Si replacing C (site 2 of 2) in Zr$_{5}$NbC$_{6}$ (C2/m, monoclinic) (1 out of 18) was studied in PBEsol, where its ΔE$_{sub}$ equals 2.49 eV.
An ultrathin sheet of MgV$_{2}$Cl$_{6}$ (C2/m, monoclinic) (1 layer thick) was studied in r²SCAN+D3(BJ) (remark: not the ground state), where its average nearest-neighbor distance equals 2.488 angstrom, its thickness t measured between outermost atomic centres equals 2.749 angstrom, its a equals 3.618 angstrom and its cell length b equals 18.73 angstrom.
Within PBEsol, Ti replacing Zr (17-fold site) in Zr$_{5}$CoSb$_{3}$ (P6$_{3}$/mcm, hexagonal) (1 out of 20) is found to have a D(E) averaged from about 0.4 eV below to about 0.4 eV above E$_{F}$ of 0.716 states/eV per atom.
The (010) surface of HfPtSi (P21/m) (5.8 Å film) was studied in PBEsol, where its theoretical band gap equals 0.00 eV.
Within PBEsol, the (11$\bar{2}$0) facet of InGa$_{3}$P$_{3}$As (R3m, rhombohedral) (d$_{slab}$ = 9.9 Å) is found to have an ionization potential (IP) of 5.14 eV.
Within LDA, Se replacing Sb in Ge$_{2}$SbS$_{3}$ (P$\bar{1}$, triclinic) (1 out of 6) is found to have a D(E) averaged from about 0.4 eV below to about 0.4 eV above E$_{F}$ of 0.191 states/eV per atom.
The (001) surface of ScCo4Sn2Ge4 (I-42m) (8.3 Å film) was studied in r²SCAN+rVV10, where its D(E) averaged from about 0.2 eV below to about 0.2 eV above E$_{F}$ equals 0.542 states/eV per atom.
The (110) surface of Pd2B (Pnnm) (3.5 Å film) was studied in HSE06, where its D(E) averaged from about 0.2 eV below to about 0.2 eV above E$_{F}$ equals 0.354 states/eV per atom.